## SiH(CH3)3 on the (110) surface of molybdenum precovered with 8.0 chlorine atoms per nm², 1.12 nm² of surface per periodic cell
rev-vdW-DF2 results
remark: this method missed its lab check on clean surfaces; an adsorbed state may be short-lived; it may split as it lands
change in adsorption energy from the clean surface (positive if weaker): 0.06 eV

## MgF2 (110), ligand transfer F* + SiBr4 → Br* + SiFBr3, which hands Br to a top Mg atom (originally bonded to 5 F), simulation cell with a 1.58 nm² cross-section parallel to the surface
r2SCAN+rVV10 results
remark: this method missed its lab check on barriers; a more strongly bound state lies off this path
overall barrier (largest rise from any state to a later one, desorption included): 0.68 eV